Simulation summary

V$_{3}$B$_{4}$ in Immm, biaxially strained by +1% in the (010) plane by PET-MAD-S 1.6 (machine-learned potential) => energy relative to the unstrained cell 3.192 meV/atom, mean in-plane stress, positive in tension 6.029 GPa
Si$_{2}$GeO$_{6}$ in C222, +1% strain applied along the [100] axis by PET-OMat-S (machine-learned potential) => energy relative to the unstrained cell 0.572 meV/atom, uniaxial stress, positive in tension 1.210 GPa
HfMn$_{6}$Sn$_{6}$ in P6/mmm, biaxially strained by +1.5% in the (0001) plane by PET-OMat-S (machine-learned potential) => energy relative to the unstrained cell 5.406 meV/atom, mean in-plane stress, positive in tension 3.175 GPa
WGeSi in I4mm, ε$_{biax}$ = -3% in the (001) plane, all other strains zero by PET-OMat-S (machine-learned potential) => energy relative to the unstrained cell 42.31 meV/atom, mean in-plane stress, positive in tension -16.60 GPa